Simulation summary

Within DFT-r2SCAN, BiCeO2Y (space group I4mm, No. 107) is found to have a theoretical electronic band gap Eg with SOC included of 0.00 eV.
Au2Ba6IrPt (space group R3, No. 146) was studied in DFT-r2SCAN, where its theoretical electronic band gap Eg with SOC included equals 0.00 eV.
Within DFT-HSE06, Ba3Ag2Zn2Sb4 (space group P-3m1) is found to have a theoretical electronic band gap Eg with SOC included of 0.00 eV.
Within DFT-r2SCAN, BaAgAu2Si (space group P4/mmm) is found to have a theoretical electronic band gap Eg with SOC included of 0.00 eV.
Bi2In2SnSr (space group Pmc21, No. 26) was studied in DFT-HSE06, where its theoretical electronic band gap Eg with SOC included equals 0.00 eV.
GaRhSb (space group F-43m, No. 216) was studied in DFT-r2SCAN, where its theoretical electronic band gap Eg with SOC included equals 0.00 eV.
AlAu6Ba (space group R-3m, No. 166) was studied in DFT-r2SCAN, where its theoretical electronic band gap Eg with SOC included equals 0.00 eV.
Within DFT-HSE06, Ba6BiSe2I3 (space group C2/m) is found to have a theoretical electronic band gap Eg with SOC included of 0.00 eV.